According to LDA, ZnIn3Se3S (space group Pm-3m) has a volume of 21.7 Å³/atom.
According to r2SCAN, neutral Te_{i} in LaSbTe (space group P4/nmm) (24-atom cell) has a greatest distance moved by any host atom of 0.674 angstrom.